DFT results

HSE06 on r2SCAN geometries predicts that a struck N lattice atom in N₄Si₃ (β-phase Si₃N₄, 20.6 eV primary knock-on atom from a site off the C3 axes, 3-fold coordinated by Si, 182-atom simulation cell at 0 K, launched roughly 3° off the direction that stretches one of its bonds, 54° from head-on with a bonded neighbour, 93° to the c-axis, aimed to miss the N atom 4.2 Å ahead by 0.2 Å, one run) (remark: not checked against measurements) has a maximum potential energy along the trajectory relative to the perfect crystal of 16.47 eV.
r2SCAN molecular dynamics predicts that a struck Si lattice atom in GeSi in F-43m, cubic (22.6 eV transferred to an atom coordinated to 4 Ge, single event, 144 atoms per cell, 0 K, initial momentum along [1 1 0.17], 28° off the direction to a bonded atom, Si lying 3.9 Å downrange at a lateral offset of 0.5 Å) has a ΔE_pot at 415.27 fs (relative to the pristine crystal) of 12.54 eV, a ΔE_pot at 622.54 fs (relative to the pristine crystal) of 9.21 eV and a ΔE_pot at 931.57 fs (relative to the pristine crystal) of 8.76 eV.
RPBE on r2SCAN geometries predicts that a struck N lattice atom in AlN in P6₃mc, hexagonal (wurtzite-type, 192-atom supercell at 0 K, one trajectory with recoil energy 39.1 eV, recoil atom 4-fold coordinated by Al, moving toward one bonding partner ~3° off their bond axis, 3° from head-on with a bonding partner, polar angle 71° from c, Al atom 1.9 Å along the launch line and 0.1 Å off it) (remark: not checked against measurements) has a maximum potential energy along the trajectory relative to the perfect crystal of 27.62 eV.
HSE06 on r2SCAN geometries predicts that a struck Si lattice atom in Si in Fd-3m, cubic (primary knock-on atom with 4 bonds to Si, given 15.7 eV of kinetic energy along [-1 -0.32 -0.49], 54° from head-on with a bonded neighbor, aimed 0.6 Å wide of the Si atom 4.5 Å ahead, one 144-atom simulation at 0 K) (remark: not checked against measurements) has a maximum potential energy along the trajectory relative to the perfect crystal of 14.23 eV.
PBEsol on r2SCAN geometries gives a struck Al lattice atom in Al₂O₃ (corundum structure, PKA coordinated by 6 O, 190-atom supercell at 0 K, recoil direction about 3° off one of its bonds, toward that neighbor, 3° from the direction to a bonded neighbor, 115° from the c axis, impact parameter 0.1 Å with the O atom 1.9 Å ahead, single trajectory, PKA energy 39.1 eV) (remark: not checked against measurements) a maximum potential energy along the trajectory relative to the perfect crystal of 26.31 eV.
HSE06 on r2SCAN geometries gives a recoiling As atom in GaAs in F-43m (bonded to 4 Ga, 144-atom cell at 0 K, kicked along [0.75 0.4 1], 54° from pointing at a bonded neighbour, on a line that passes 1.3 Å from the As atom 3.8 Å ahead, one trajectory after a recoil of 14.3 eV) (remark: not checked against measurements) a maximum potential energy along the trajectory relative to the perfect crystal of 12.58 eV.
RPBE on r2SCAN geometries gives a struck O lattice atom in HfO₂ (monoclinic baddeleyite structure, axes a < b < c, β = 99°, bonded to 4 Hf, 192-atom cell at 0 K, kicked along [0.99 -1 -0.94], 71° from pointing at a bonded neighbour, on a line that passes 0.1 Å from the O atom 3.6 Å ahead, one trajectory after a recoil of 14.3 eV) (remark: not checked against measurements; may be off, as a trajectory didn't conserve energy well) a maximum potential energy along the trajectory relative to the perfect crystal of 11.00 eV.
HSE06 on r2SCAN geometries predicts that a struck C lattice atom in CSi in F-43m, cubic (22.6 eV transferred to an atom coordinated to 4 Si, single event, 184 atoms per cell, 0 K, initial momentum along [1 0.08 0.09], 55° off the direction to a bonded atom, C lying 4.3 Å downrange at a lateral offset of 0.5 Å) (remark: not checked against measurements) has a maximum potential energy along the trajectory relative to the perfect crystal of 19.09 eV.
r2SCAN molecular dynamics predicts that a struck C lattice atom in C in Fd-3m, cubic (E_PKA = 61.6 eV, single run, coordination 4 C, 184-atom box, 0 K, recoil angle ≈3° to [110] and 37° to a PKA-to-neighbor bond vector, impact parameter b = 0.1 Å for C 2.5 Å ahead) has a ΔE_pot at 2.15 fs (relative to the pristine crystal) of 9.99 eV, a ΔE_pot at 3.27 fs (relative to the pristine crystal) of 16.21 eV, a ΔE_pot at 4.9 fs (relative to the pristine crystal) of 19.09 eV, a ΔE_pot at 7.16 fs (relative to the pristine crystal) of 32.25 eV, a ΔE_pot at 10.89 fs (relative to the pristine crystal) of 34.98 eV and a ΔE_pot at 16.48 fs (relative to the pristine crystal) of 38.31 eV.
PBEsol on r2SCAN geometries predicts that a recoiling Mg atom in MgO in Fm-3m (bonded to 6 O, 184-atom cell at 0 K, kicked about 3° off [100], 3° from pointing at a bonded neighbour, on a line that passes 0.1 Å from the O atom 2.1 Å ahead, one trajectory after a recoil of 117 eV) (remark: not checked against measurements) has a maximum potential energy along the trajectory relative to the perfect crystal of 66.52 eV.